Computed values

Compound	Symmetry	Case	experimental value	Theory	Result
LiNbO3-type MgTiO3	R3c	-	MgTiO3 (geikielite, R-3): band gap = 3.7 eV	MGGAC	theoretical band gap 4.20 eV
orthorhombic AuNaS	Cmcm, No. 63	on the lattice of AuCuS	-	DFT (PBEsol)	mean distance to the nearest neighbour 2.283 Å; mean distance from the Na site to its 3 nearest neighbours 2.284 Å
trigonal ordered In$_{0.125}$Ga$_{0.875}$Se$_{0.875}$S$_{0.125}$	P3m1, No. 156	at 3 GPa	-	HSE06@PBE	theoretical band gap 1.52 eV
UCoGa5	P4/mmm	+1% biaxial strain in the (001) plane	-	r2SCAN meta-GGA	strain normal to the (001) plane -0.680 %